First-principles data

Task: estimate the RPBE-D3//r²SCAN+rVV10 result for CF4 adsorbed on bare α-quartz SiO2(0001), closed by siloxane bridges (coverage 0.70 per nm², intact) (remark: not checked against measurements).
Answer: ΔE_ads (negative means binding) -0.14 eV